Calculated properties

According to r2SCAN+rVV10, cubic BH₄In (#216) has a bulk modulus of 19 GPa.

According to r2SCAN, tetragonal In₂NNi₄Pd₂ (#139) has a volume of 13.0 Å³ per atom.

At the r2SCAN+U level, tetragonal Ba₃O₅Ti (#130) shows a density of 5.55 g/cm³ and an energy above competing phases of -11 meV/atom.

According to r2SCAN, triclinic GaNa₂₆Nb₇O₃₂ (#1) has a net magnetic moment of 0.00 μB per atom.